{"formula": "alpha-cristobalite SiO2 (101) surface carrying 4.9 × 10¹⁴ single silanols/cm²", "case": "gain peak (mostly the O-H stretch of hydrogen-bonded OH bonded to Si; the higher in wavenumber of 2 such) in the infrared difference spectrum (after less before, reacting groups only, field normal to the surface, 20 cm-1 line width) of the step Hf-O-H* + InMe3 → Hf-O-InMe2* + CH4 (earlier: HfCl4 binds at O-H and loses Cl as HCl, then H2O replaces the grafted group's Cl with OH, releasing HCl (three times)), lateral cell size 1.6 nm²", "xc": "r2SCAN+rVV10", "remark": "such values missed their lab check in r2SCAN+rVV10; the product may have lower forms", "band position (harmonic approximation) [cm^-1]": 3415}